Computed values

(111) cleavage through a layer of substitutional Sn on Ir sites in cubic iridium [Fm-3m, no. 225] (3.91 Sn per nm² or 1 per 4 primitive cells of the plane, neutral cell, cut between atomic planes 2.22 Å apart, with Sn on the relaxed surface after cleaving) was studied in DFT-r2SCAN, where its Bader charge on Sn equals 0.90 e, its d_min(Sn-Ir) equals 2.781 angstrom and its height of tin relative to the outermost substrate atom equals 0.59 angstrom.
Within harmonic transition-state theory on r2SCAN+rVV10//rev-vdW-DF2, Al(CH3)3* → Al(CH3)2* + CH3* over Ru(0001) precovered with acetylacetonate at 2.5 nm⁻² (1.59 nm² cell, acac: acetylacetonate) (remark: the same calculation in rev-vdW-DF2 missed its lab check on clean surfaces' barriers; an adsorbed state may be short-lived; the barrier may be too low, as DFT didn't follow the whole path; the saddle is mainly another motion than the bond's breaking; may be too fast, as any rise to the separated fragments isn't counted) is found to have a lg(k_fwd/s⁻¹) at 200 °C of 10.0, a lg(k_fwd/s⁻¹) at 300 °C of 10.3 and a lg(k_fwd/s⁻¹) at 400 °C of 10.6.
H migration by the interstitial mechanism in Nb4N3 [I4/mmm] was studied in PBEsol on rescaled r2SCAN geometries (remark: not checked against measurements; a lower path may have been missed), where its E_m (3D diffusion, without ZPE) equals 3.55 eV and its ZPE-corrected 3D migration barrier (ZPE from r2SCAN) equals 3.67 eV.
a single Nb adatom on bare AlN(10-10) was studied in transition-state theory on rev-vdW-DF2 with r2SCAN+rVV10's prefactor (remark: the same calculation in r2SCAN+rVV10 missed its lab check on barriers; assumes that the spin changes freely along the path; functionals disagree on its spin), where its per-path rate constant for hopping in the direction with the second-lowest barrier at 25 °C equals 4.5e-33 s⁻¹, its per-path rate constant for hopping in the direction with the second-lowest barrier at 100 °C equals 6.4e-24 s⁻¹, its per-path rate constant for hopping in the direction with the second-lowest barrier at 250 °C equals 1.8e-13 s⁻¹ and its per-path rate constant for hopping in the direction with the second-lowest barrier at 400 °C equals 1.1e-07 s⁻¹.
A C atom (bonded to 2 H, O and C; C-O 1.41 Å, C-C 1.51 Å; one of 2 alike) of intact adsorbed Si(OEt)4 on bare β-Si3N4(0001) (coverage 0.67 per nm²) was studied in HSE06 ΔSCF on r2SCAN+rVV10 geometries (remark: its lab check passed, but had no case like this; the surface is metastable, as it has a lower form; partly dissociated, with a bond stretched by over 18%), where its C 1s core ionization energy (relative to the vacuum level of the surface with no adsorbate, calibrated using one experimental peak) equals 292.50 eV.
an antiparallel bilayer of H-WTe2 on SnS2 in AbC BaB stacking (sites lettered from the bottom, anions in capitals, strained to a common lattice) was studied in r2SCAN+rVV10 (remark: not checked against measurements; rough, as the gap is nearly or fully closed), where its energy relative to AbC AcA stacking equals 25.29 meV per unit cell, its perpendicular distance between facing atomic planes of neighbouring layers equals 3.395 angstrom, its potential step (top vacuum minus bottom vacuum) equals 188.4 mV, its ω_shear (rigid layers) equals 12.2 1/cm, its LB mode frequency (rigid-layer approximation) equals 25.9 1/cm and its bottom-to-top interlayer electron transfer Δn equals -6.06 ×10¹² cm⁻².
A Sb dopant on a B site in hexagonal tantalum diboride [P6/mmm, no. 191] was studied in DFT-r2SCAN (remark: not checked against measurements; the ideal crystal is unstable in this method), where its solution energy of Sb relative to bulk Sb and bulk B equals 10.61 eV.
Within DFT-r2SCAN, diffusion of the Mo self-interstitial along the coincidence interface of tetragonal MoSi2(110) with Ta-terminated WC-type TaN(0001) (matched at 4:9 surface cells, rotated by 0.1°, TaN strained by 2.8% and 2.5%) (remark: this method missed its lab check; an idealized interface; may depend on the cell's width; the defect's lowest form includes an antisite, and might come apart; a path might leave an antisite behind) is found to have an energy barrier to migration along [-111] of 2.68 eV, an E_m (in-plane, ⊥ [-111]) of 2.84 eV, a minimum migration barrier over directions, relative to the bulk value of 1.29 eV and a migration barrier in the easiest direction minus the bulk's, plus the segregation energy of -2.28 eV.
Within DD-r2SCAN, a W dopant on a Hf site in o-hafnium dioxide [Pca21, no. 29] (net spin 2 μB at charge -2 and 1 μB at charge -3) (remark: one charge is never the lowest (negative U); such values missed their lab check) is found to have a vertical defect-to-conduction-band transition energy, initial charge -3 of 2.55 eV and an E_em^vert (h⁺ capture, initial q = -3) of 4.32 eV.
Within DFT-r2SCAN, a Ru dopant on a Si site in zincblende carborundum (net spin 1 μB at charge +1 and 0 μB at charge 0) (remark: this method missed its lab check) is found to have a (+/0) donor level above the valence band of 0.55 eV and a (+/0) donor level below the conduction band of 1.17 eV.
Within DD-PBE0 on HSE06 geometries, Hf on Al's site next to Mg on Al's site in theta-Al2O3 [C2/m] (charge +1, spin 1/2, on the Al site with 6 O at a mean 1.93 Å and the Al site with 6 O at a mean 1.93 Å, about C1 symmetry, nucleus: O with 3 Al at 1.76 to 1.89 Å, 2.93 Å from the atom with the most spin) (remark: HSE06, which gave the structure, may spread the hole too far) is found to have a ¹⁷O hyperfine coupling (A_xx + A_yy + A_zz)/3 of -5.81 MHz, a ¹⁷O anisotropic hfi parameter (A∥ − a)/2 of -5.02 MHz, a ¹⁷O quadrupolar coupling constant C_Q of 2.61 MHz and a Voronoi spin population of the atom of 0.026 electrons.
A Ga atom (bonded to 4 O at 1.82 to 1.90 Å) in non-crystalline Ga-Zn oxide of metal composition Ga:Zn = 2:1 (defect-free, quenched sample 3) was studied in r2SCAN with semicore states (remark: such values missed their lab check; a learned potential made the glass), where its C_Q(⁷¹Ga) equals -18.5 MHz.
A recoiling N atom in Si2N2O (sinoite structure, axes c < b < a, bonded to 3 Si, 200-atom cell at 0 K, kicked about 3° off [100], 59° from pointing at a bonded neighbour, on a line that passes 1.1 Å from the O atom 2.5 Å ahead) was studied in r2SCAN molecular dynamics (remark: this method missed its lab check in oxides), where its displacement threshold energy E_d for creating a stable defect of any kind equals 18.0 eV and its E_d (Frenkel defect, not necessarily of the primary knock-on atom) equals 18.0 eV.
Within DFT-r2SCAN, a Ga atom (bonded to 4 O; 2.40 Å from the defect) at an O vacancy holding two H (charge 0; as two H on metals; the missing O was bonded to 1 In, 1 Ga and 1 Zn; nearest metals Ga at 1.7 Å, Zn at 2.1 Å, In at 2.3 Å, Ga at 3.3 Å and Ga at 3.7 Å) in amorphous In-Ga-Zn oxide (In:Ga:Zn = 1:4:1) (remark: such values missed their lab check; a learned potential made the glass) is found to have a C_Q(⁷¹Ga) of 11.7 MHz and an asymmetry parameter of the nuclear quadrupole interaction of 0.09.
Within DD-PBE0 on HSE06 geometries, an Os dopant on a Ga site in monoclinic gallia (charge +2, spin 3/2, on the Ga site with 6 O at a mean 2.00 Å, about Cs symmetry, nucleus: Ga with 6 O at 1.90 to 2.19 Å, 3.17 Å from the atom with the most spin, mean of 2 alike) (remark: the isotropic part lacks core polarization) is found to have an isotropic hf interaction constant a of ⁶⁹Ga of 20.2 MHz and a b(⁶⁹Ga) (axial hf term, A∥ = a + 2b) of 1.27 MHz.
an O vacancy near the interface of HfO2 on Ge(001) (0.4 Å into the amorphous HfO2 from interface 1, the upper (001) face of Ge against HfO2, at a site bonded to 2 Ge + 1 Hf) was studied in DFT-r2SCAN (remark: one site in one model; one charge is only metastable; includes a wider rearrangement of the stack; the carrier is trapped on other atoms nearby; the same calculation in HSE06 missed its lab check), where its +1/0 trap level above the germanium valence band edge equals -0.29 eV.
H3PO4-induced splitting of TaO(OH)2-OTaO(OH)2 (Ta2O5 model cluster) at its Ta–O bond under aqueous conditions (no further explicit waters, etchant at 1 mol/L, a path on which the metal first binds the new group) was studied in ωB97M-V/C-PCM//B3LYP-D4 (remark: this method missed its lab check; includes the metal's uptake of water; the metal may hold too few waters; forms with a further bridge, which can be much lower, were left out), where its ΔG of the reactant complex vs. separated reactants (25 °C) equals -13.5 kJ/mol, its ΔG‡(TS1) vs. separated reactants (Ta–O formation, 25 °C) equals -16.6 kJ/mol, its free energy of intermediate 1 (bond not yet cleaved, new ligand other than water bound to the metal) at 25 °C with respect to the separated reactants equals -62.8 kJ/mol, its Gibbs free energy change ΔG on going from the separated reactants to the second TS (Ta–O bond formation) at 25 °C equals -61.6 kJ/mol, its free energy of intermediate 2, with the bond unbroken and a new non-aqua ligand on the metal centre, relative to the isolated reactants at 25 °C equals -91.8 kJ/mol and its ΔG‡ for Ta-O bond cleavage via TS3 measured from the separated reactants at 25 °C equals -15.2 kJ/mol.
An O atom (bonded to 2 Ga and 1 Zn; 3.65 Å from the defect) at an O vacancy (charge +2; the missing O was bonded to 2 In and 1 Ga; nearest metals In at 2.2 Å, Ga at 2.8 Å, In at 3.0 Å, Zn at 3.2 Å and Ga at 3.3 Å) in amorphous In-Ga-Zn oxide (In:Ga:Zn = 1:3:2) was studied in HSE06 on r2SCAN geometries (remark: such values missed their lab check; a learned potential made the glass), where its oxygen-17 quadrupolar coupling C_Q equals 5.64 MHz.
the reaction SiH2Cl2* → SiH2Cl* + Cl* on Si-terminated NiSi2(111) precovered with 8.7 Cl per nm² (1.15 nm² cell) was studied in optB88-vdW//rev-vdW-DF2 (remark: the same calculation in rev-vdW-DF2 missed its lab check on clean surfaces' barriers; the surface itself rearranges; the barrier may be too high, as the path starts above the reactants' lowest state; the layer rearranges into a higher form than its reference, and a lower one may exist), where its activation energy from the adsorbed reactant equals 3.16 eV.
Within finite-field PBEsol, those unreacted O-H bonds that were held in place (2 per cell) around the step O-H* + Hf(NEtMe)4 → O-Hf(NEtMe)3* + HNEtMe on Si(100)-(2×1) with coadsorbed OH and H (one pair per dimer, all OH along one edge of the dimer row) (1.2 nm² cell) (remark: not checked against measurements; the product may have lower forms; each bond is taken as a local mode) is found to have a combined infrared band strength of their stretches following the step, for polarisation normal to the surface of 12 km/mol.
a lone F ad-atom on Ni(100) was studied in r2SCAN+rVV10 (remark: not checked against measurements), where its adsorption energy relative to the free atom (negative = bound) equals -4.509 eV.
Within DFT-HSE06, antisite Ga on the As sublattice complexed with antisite Ga on the As sublattice in zincblende gallium(III) arsenide [F-43m, no. 216] (charge -1, spin 1/2, about C1 symmetry, nucleus: Ga with 4 Ga at 2.37 to 2.53 Å, part of the defect, 3.59 Å from the atom with the most spin) (remark: sensitive to the k-mesh; rough, as it's sensitive to the k-mesh; the isotropic part lacks core polarization) is found to have an isotropic hf interaction constant a of ⁶⁹Ga of 3.05 MHz and a b(⁶⁹Ga) (axial hf term, A∥ = a + 2b) of 4.60 MHz.
Within r2SCAN+rVV10, the reaction In-O + HF → In-F + H-O of one molecule with one In-O bond in amorphous InGaZnO4 network (at one 2.15 Å bond picked as typical, with the attacked In bonded to 5 O, and the leaving O to 1 Ga, 1 Zn and 2 In at angles of 105°, 106° and 120° to the bond, in the product) (remark: a learned potential made the glass; other bonds change too; the molecule falls apart with no barrier; the attacked bond doesn't fully break) is found to have a Bader atomic charge Q of the attacked indium centre of 1.94 e, a QTAIM charge of the leaving O atom of -1.29 e, a net atomic charge of the molecule's F from Bader analysis of -0.81 e and a q_Bader(transferred H) of 0.64 e.
Within DFT-r2SCAN, an excess Ta atom in non-crystalline SiO2 (charge +2, mean over cells' lowest sites) (remark: this method missed its lab check; a learned potential made the glass) is found to have a minimum interatomic distance to Ta of 1.83 angstrom.